Simulation summary

surface reaction Ir(hfac)(CO)2* -> Ir(hfac)(CO)* + CO* over the (211) facet of Ir precovered with 4.4 Al per nm², 1.82 nm² cell, hfac: hexafluoroacetylacetonate; RPBE//rev-vdW-DF2 (remark: it may split as it lands); transition-state energy relative to the adsorbed reactant: 0.33 eV
reaction MoH2Cp2* → MoH2(Cp)* + (Cp)* on Mo(321); r2SCAN+rVV10//rev-vdW-DF2 (remark: the same calculation in rev-vdW-DF2 missed its lab check; an adsorbate's ring lies on the surface, and has nearly left its metal; the saddle has no imaginary mode on a rigid slab; it probably has a faster way to split); transition-state energy relative to the adsorbed reactant: 0.00 eV
CH3Cl* → CH3* + Cl* on Al/Ru-terminated RuAl(110); rev-vdW-DF2 (remark: this method missed its lab check); transition-state energy relative to the adsorbed reactant: 0.80 eV; energy of the activated complex relative to the reactant in the gas phase: 0.11 eV
reaction Rh(Me-amd)(CO)2* → Rh(CH3NC(CH3)NCH2)(CO)2* + H* on Rh(111), Me-amd: N,N'-dimethylacetamidinate; optB88-vdW//rev-vdW-DF2 (remark: the same calculation in rev-vdW-DF2 missed its lab check; a ligand is bound by another atom than usual); transition-state energy relative to the adsorbed reactant: 0.71 eV
elementary step Ru(dmbd)(CO)3* → Ru(CH3C(CH)C(CH2)CH3)(CO)3* + H* on CO-precovered Ru(10-15) (5.9 CO/nm²), 1.69 nm² cell, dmbd: 2,3-dimethylbutadiene; rev-vdW-DF2 (remark: this method missed its lab check on clean surfaces' barriers); transition-state energy relative to the adsorbed reactant: 0.72 eV
Si2H6* → SiH3SiH2* + H* on the Si-terminated CoSi2(111) surface with 1.3 iPr-amd/nm² preadsorbed, 1.49 nm² cell, iPr-amd: N,N'-diisopropylacetamidinate; RPBE//rev-vdW-DF2 (remark: the reactant is unbound in this method, so this means little); transition-state energy relative to the adsorbed reactant: 1.66 eV
reaction Al(dmap)I2* → AlI2* + dmap* on Al/Cu-terminated θ-CuAl2(101), dmap: 1-dimethylamino-2-propoxide; optB88-vdW//rev-vdW-DF2 (remark: the same calculation in rev-vdW-DF2 missed its lab check; an earlier saddle may be higher); transition-state energy relative to the adsorbed reactant: 0.95 eV; energy of the activated complex relative to the reactant in the gas phase: -0.65 eV
the reaction CH3CHCH2* → CH3CCH2* + H* on Al-terminated NiAl(100); rev-vdW-DF2 (remark: this method missed its lab check); transition-state energy relative to the adsorbed reactant: 1.14 eV; energy of the activated complex relative to the reactant in the gas phase: -0.57 eV